Computed values

| Formula | System | Functional | Remark | Reaction energy E_rxn, non-interacting separate adsorbates [eV] |
|---|---|---|---|---|
| reaction Ru(C6H6)(chd)* + O* → Ru(C6H6)* + cyclo[CH(O)CH2CH2CHCHCH]* on Ru(10-15) | chd: 1,3-cyclohexadiene | rev-vdW-DF2 | this method puts whole depositions too far uphill | -0.80 |
| dissociation step *Mo(CO)2 → *Mo(CO) + *CO on the (321) facet of Mo | - | RPBE//rev-vdW-DF2 | this method puts whole depositions too far uphill | 0.34 |